Simulation summary

- Nb6 Pd1 Ru1 (110) surface (space group Pm-3, No. 200), terminated by half a layer of Nb over 2 Nb and RuPd: r2SCAN tensile surface stress τ averaged over in-plane directions 1.8 N/m
- Cd0.633Mg0.367CN2 (space group R-3m), random alloy: r2SCAN formation energy per atom -0.28 eV/atom
- PrBO3 (space group Pnma), Si on B's site: r2SCAN with HSE06 band edges no. of unpaired electrons for defect charge +1 0.00, no. of unpaired electrons for defect charge 0 1, no. of unpaired electrons for defect charge -1 0.00
- SrTiN2 (space group P4/nmm), N vacancy, site 2a at 0.75 0.25 0: r2SCAN with HSE06 band edges (+2/+3) level relative to the valence band maximum 0.55 eV, (+2/+3) level's depth below the conduction band minimum 1.41 eV, (+1/+2) level relative to the valence band maximum 1.00 eV, (+1/+2) level's depth below the conduction band minimum 0.96 eV, (0/+1) level relative to the valence band maximum 1.95 eV, (0/+1) level's depth below the conduction band minimum 0.01 eV
- Cu2 Ge1 S2 Te2 Zn1 (001) surface (space group Fmm2, No. 42), terminated by 2 Te over Ge: r2SCAN work function φ 4.78 eV
- Ruddlesden–Popper Sr4V3O10 (103) surface, terminated by Sr over O and VO: r2SCAN work function φ 2.63 eV
- 4H-SiC, Sb substituting for C (SbC), 2b site (1/3, 2/3, 0.44): r2SCAN with HSE06 band edges (remark: further charges may be stable) no. of unpaired electrons for defect charge +1 0.00, no. of unpaired electrons for defect charge 0 1
- Li3BN2 (space group P21/c), Ce on Li's site, site 4e at 0.25 0.52 0.5: r2SCAN with HSE06 band edges (remark: further charges may be stable) (-2/0) level relative to the valence band maximum 4.08 eV, (-2/0) level's depth below the conduction band minimum 0.62 eV